Q: What does vdW-DF-C09 give for In2CaGe [Fm-3m] (remark: without LO-TO splitting)?
A: The highest zone-center phonon is 168 cm-1.

Q: What does PET-OMat-S (machine-learned potential) give for CeLi2In [P4/mmm] (remark: doubtful: it relaxed to a cell whose proportions differ from the given one's by over 8%; without LO-TO splitting)?
A: The highest zone-center phonon is 320 cm-1.

Task: estimate the PET-OMat-S (machine-learned potential) result for Pt2FeSi [Fmmm] (remark: without LO-TO splitting).
Answer: highest zone-center phonon 379 cm-1

Q: What does DFT-PBEsol give for ZrTa2SiC4 [P3m1] (remark: without LO-TO splitting)?
A: The highest zone-center phonon is 700 cm-1.

Q: What does DFT-r2SCAN give for VNi5As [P4/mmm] (remark: without LO-TO splitting)?
A: The highest zone-center phonon is 299 cm-1.

Q: What does DFT-PBEsol give for Nb7Cr [I4/mmm] (remark: without LO-TO splitting)?
A: The highest zone-center phonon is 239 cm-1.

Task: estimate the PET-OMat-S (machine-learned potential) result for ordered SrMg0.5Cd1.5 [Cm] (remark: without LO-TO splitting).
Answer: highest zone-center phonon 192 cm-1

Task: estimate the DFT-PBEsol result for Ca7Bi3O2 [I4/mmm] (remark: without LO-TO splitting).
Answer: highest zone-center phonon 316 cm-1

Task: estimate the PET-OMat-S (machine-learned potential) result for TaNi6Si [P4/mmm] (remark: without LO-TO splitting).
Answer: highest zone-center phonon 298 cm-1

Q: What does MACE-MPA-0+D3(BJ) (machine-learned potential) give for CdHg3BeTe5 [R3m] (remark: without LO-TO splitting)?
A: The highest zone-center phonon is 456 cm-1.

Q: What does DFT-PBEsol give for GeSi5N8 [I-4] (remark: without LO-TO splitting)?
A: The highest zone-center phonon is 936 cm-1.

Q: What does PET-OMat-S (machine-learned potential) give for Be8Ta3Ti [Fmmm] (remark: without LO-TO splitting)?
A: The highest zone-center phonon is 710 cm-1.